Calculated properties

PBE+rVV10L run on wurtzite SiC, (10-10) face, 5.4 Å film, hydrogen-capped (remark: doubtful: it includes the strain energy of another functional's geometry) finished: surface energy relative to the bulk and H2 molecules = 0.140 J/m²
PET-MAD-S 1.6 (machine-learned potential) run on trigonal Sn2SiGe3 (space group P3m1), (11-20) face, 8.4 Å film, hydrogen-capped finished: surface energy relative to the bulk and H2 molecules = 0.415 J/m²